Simulation summary

1. monoclinic ordered Zr$_{0.5}$Ti$_{0.5}$O$_{2}$ (#12): r²SCAN bulk over shear modulus 3.53, longitudinal sound speed 7.58 km/s, transverse sound speed 3.43 km/s, mean sound speed 3.87 km/s, Debye temperature 486 K, minimum lattice thermal conductivity 1.4 W/(m K)
2. rhombohedral Fe$_{2}$Bi$_{3}$ (#167): r²SCAN (remark: metallic, and in good metals electrons carry most of the heat) bulk over shear modulus 1.82, longitudinal sound speed 3.09 km/s, transverse sound speed 1.74 km/s, mean sound speed 1.94 km/s, Debye temperature 200 K, minimum lattice thermal conductivity 0.44 W/(m K)
3. Y2Rh5Ga2Bi (P4/mbm): r²SCAN (remark: metallic, and in good metals electrons carry most of the heat) bulk over shear modulus 2.40, longitudinal sound speed 4.78 km/s, transverse sound speed 2.47 km/s, mean sound speed 2.77 km/s, Debye temperature 318 K, minimum lattice thermal conductivity 0.80 W/(m K)
4. rhombohedral Ca$_{2}$PdPt$_{3}$ (#166): r²SCAN (remark: metallic, and in good metals electrons carry most of the heat) bulk over shear modulus 2.34, longitudinal sound speed 4.34 km/s, transverse sound speed 2.27 km/s, mean sound speed 2.54 km/s, Debye temperature 284 K, minimum lattice thermal conductivity 0.70 W/(m K)
5. monoclinic Y$_{4}$Ge$_{5}$Si$_{2}$ (#10): r²SCAN (remark: metallic, and in good metals electrons carry most of the heat) bulk over shear modulus 1.76, longitudinal sound speed 5.09 km/s, transverse sound speed 2.90 km/s, mean sound speed 3.22 km/s, Debye temperature 348 K, minimum lattice thermal conductivity 0.80 W/(m K)
6. PbNiF6 (R-3): r2SCAN+U bulk over shear modulus 1.19, longitudinal sound speed 3.37 km/s, transverse sound speed 2.12 km/s, mean sound speed 2.34 km/s, Debye temperature 293 K, minimum lattice thermal conductivity 0.75 W/(m K)
7. tetragonal HfPt$_{5}$Au$_{2}$ (#139): r²SCAN (remark: metallic, and in good metals electrons carry most of the heat) bulk over shear modulus 3.45, longitudinal sound speed 3.88 km/s, transverse sound speed 1.77 km/s, mean sound speed 2.00 km/s, Debye temperature 235 K, minimum lattice thermal conductivity 0.64 W/(m K)
8. hexagonal ordered In$_{0.25}$Ga$_{0.75}$Se (#186): r2SCAN+rVV10 bulk over shear modulus 1.66, longitudinal sound speed 3.27 km/s, transverse sound speed 1.89 km/s, mean sound speed 2.10 km/s, Debye temperature 212 K, minimum lattice thermal conductivity 0.45 W/(m K)
9. Ca3Zn4Ga2 (C2/m): r²SCAN (remark: metallic, and in good metals electrons carry most of the heat) bulk over shear modulus 1.36, longitudinal sound speed 4.56 km/s, transverse sound speed 2.78 km/s, mean sound speed 3.07 km/s, Debye temperature 331 K, minimum lattice thermal conductivity 0.74 W/(m K)
10. trigonal ordered AgIn$_{0.5}$Ga$_{0.5}$O$_{2}$ (#164): r²SCAN bulk over shear modulus 3.92, longitudinal sound speed 5.08 km/s, transverse sound speed 2.22 km/s, mean sound speed 2.50 km/s, Debye temperature 314 K, minimum lattice thermal conductivity 0.94 W/(m K)
11. orthorhombic MgBeO$_{2}$ (#33): r²SCAN bulk over shear modulus 2.05, longitudinal sound speed 9.57 km/s, transverse sound speed 5.20 km/s, mean sound speed 5.80 km/s, Debye temperature 829 K, minimum lattice thermal conductivity 2.6 W/(m K)
12. Cu2FeF6 (P21/c): r2SCAN+U bulk over shear modulus 2.17, longitudinal sound speed 4.38 km/s, transverse sound speed 2.34 km/s, mean sound speed 2.61 km/s, Debye temperature 337 K, minimum lattice thermal conductivity 0.95 W/(m K)
13. orthorhombic FeNiRhPd (#47): r²SCAN (remark: metallic, and in good metals electrons carry most of the heat) bulk over shear modulus 2.34, longitudinal sound speed 5.59 km/s, transverse sound speed 2.92 km/s, mean sound speed 3.27 km/s, Debye temperature 413 K, minimum lattice thermal conductivity 1.1 W/(m K)
14. rhombohedral La$_{4}$Mg$_{3}$Al (#166): r²SCAN (remark: metallic, and in good metals electrons carry most of the heat) bulk over shear modulus 1.62, longitudinal sound speed 3.88 km/s, transverse sound speed 2.26 km/s, mean sound speed 2.50 km/s, Debye temperature 239 K, minimum lattice thermal conductivity 0.48 W/(m K)
15. cubic ErPt$_{4}$In (#216): r²SCAN (remark: metallic, and in good metals electrons carry most of the heat) bulk over shear modulus 3.03, longitudinal sound speed 4.02 km/s, transverse sound speed 1.92 km/s, mean sound speed 2.16 km/s, Debye temperature 246 K, minimum lattice thermal conductivity 0.64 W/(m K)
16. tetragonal Y$_{2}$AuZn$_{7}$ (#115): r²SCAN (remark: metallic, and in good metals electrons carry most of the heat) bulk over shear modulus 3.81, longitudinal sound speed 3.97 km/s, transverse sound speed 1.75 km/s, mean sound speed 1.98 km/s, Debye temperature 224 K, minimum lattice thermal conductivity 0.60 W/(m K)
17. monoclinic V$_{4}$CrFe (#12): r²SCAN (remark: metallic, and in good metals electrons carry most of the heat) bulk over shear modulus 1.56, longitudinal sound speed 6.08 km/s, transverse sound speed 3.57 km/s, mean sound speed 3.96 km/s, Debye temperature 508 K, minimum lattice thermal conductivity 1.4 W/(m K)
18. rhombohedral Ti$_{4}$Co$_{3}$Ir (#166): r²SCAN (remark: metallic, and in good metals electrons carry most of the heat) bulk over shear modulus 2.00, longitudinal sound speed 5.98 km/s, transverse sound speed 3.28 km/s, mean sound speed 3.66 km/s, Debye temperature 454 K, minimum lattice thermal conductivity 1.2 W/(m K)
19. tetragonal SrAg$_{2}$P$_{4}$O$_{12}$ (#125): r²SCAN bulk over shear modulus 2.55, longitudinal sound speed 5.35 km/s, transverse sound speed 2.71 km/s, mean sound speed 3.04 km/s, Debye temperature 383 K, minimum lattice thermal conductivity 1.1 W/(m K)
20. CaPtAgGa2 (P4/nmm): r²SCAN (remark: metallic, and in good metals electrons carry most of the heat) bulk over shear modulus 4.20, longitudinal sound speed 3.77 km/s, transverse sound speed 1.60 km/s, mean sound speed 1.81 km/s, Debye temperature 200 K, minimum lattice thermal conductivity 0.53 W/(m K)
21. monoclinic Sr$_{2}$Y$_{3}$Sn$_{4}$ (#14): r²SCAN (remark: metallic, and in good metals electrons carry most of the heat) bulk over shear modulus 1.49, longitudinal sound speed 4.25 km/s, transverse sound speed 2.53 km/s, mean sound speed 2.80 km/s, Debye temperature 265 K, minimum lattice thermal conductivity 0.53 W/(m K)
22. orthorhombic BaAg$_{2}$ZrS$_{4}$ (#23): r2SCAN+rVV10 bulk over shear modulus 3.09, longitudinal sound speed 3.55 km/s, transverse sound speed 1.69 km/s, mean sound speed 1.90 km/s, Debye temperature 194 K, minimum lattice thermal conductivity 0.45 W/(m K)
23. orthorhombic iron(III) tellurite (#62): r2SCAN+U bulk over shear modulus 1.32, longitudinal sound speed 4.18 km/s, transverse sound speed 2.56 km/s, mean sound speed 2.83 km/s, Debye temperature 347 K, minimum lattice thermal conductivity 0.88 W/(m K)
24. tetragonal Ag$_{2}$MgSnTe$_{4}$ (#82): r2SCAN+rVV10 bulk over shear modulus 3.40, longitudinal sound speed 3.29 km/s, transverse sound speed 1.51 km/s, mean sound speed 1.71 km/s, Debye temperature 158 K, minimum lattice thermal conductivity 0.34 W/(m K)
25. monoclinic K$_{2}$Sn$_{2}$S$_{5}$ (#15): r2SCAN+rVV10 bulk over shear modulus 1.84, longitudinal sound speed 3.98 km/s, transverse sound speed 2.24 km/s, mean sound speed 2.49 km/s, Debye temperature 250 K, minimum lattice thermal conductivity 0.53 W/(m K)
26. tetragonal FeCo$_{2}$Ir (#123): r²SCAN (remark: metallic, and in good metals electrons carry most of the heat) bulk over shear modulus 2.71, longitudinal sound speed 5.26 km/s, transverse sound speed 2.62 km/s, mean sound speed 2.94 km/s, Debye temperature 378 K, minimum lattice thermal conductivity 1.1 W/(m K)
27. tetragonal Co$_{4}$Al (#87): r²SCAN (remark: metallic, and in good metals electrons carry most of the heat) bulk over shear modulus 2.59, longitudinal sound speed 6.01 km/s, transverse sound speed 3.04 km/s, mean sound speed 3.40 km/s, Debye temperature 451 K, minimum lattice thermal conductivity 1.3 W/(m K)
28. C11H8Cl2N2OS (P-1): r2SCAN+rVV10 bulk over shear modulus 2.03, longitudinal sound speed 3.43 km/s, transverse sound speed 1.87 km/s, mean sound speed 2.08 km/s, Debye temperature 275 K, minimum lattice thermal conductivity 0.78 W/(m K)
29. orthorhombic chromium monoboride: r²SCAN (remark: metallic, and in good metals electrons carry most of the heat) bulk over shear modulus 1.19, longitudinal sound speed 9.79 km/s, transverse sound speed 6.16 km/s, mean sound speed 6.78 km/s, Debye temperature 999 K, minimum lattice thermal conductivity 3.0 W/(m K)
30. orthorhombic ThRe4Si2 (thorium rhenium silicide) (Pnnm): r²SCAN (remark: metallic, and in good metals electrons carry most of the heat) bulk over shear modulus 1.94, longitudinal sound speed 5.16 km/s, transverse sound speed 2.85 km/s, mean sound speed 3.18 km/s, Debye temperature 370 K, minimum lattice thermal conductivity 0.92 W/(m K)
31. Ba3SrN2F2 (Cm): r²SCAN bulk over shear modulus 2.21, longitudinal sound speed 3.95 km/s, transverse sound speed 2.10 km/s, mean sound speed 2.34 km/s, Debye temperature 249 K, minimum lattice thermal conductivity 0.58 W/(m K)
32. monoclinic La$_{3}$Ga$_{2}$Al$_{4}$ (#12): r²SCAN (remark: metallic, and in good metals electrons carry most of the heat) bulk over shear modulus 1.28, longitudinal sound speed 5.28 km/s, transverse sound speed 3.27 km/s, mean sound speed 3.60 km/s, Debye temperature 367 K, minimum lattice thermal conductivity 0.77 W/(m K)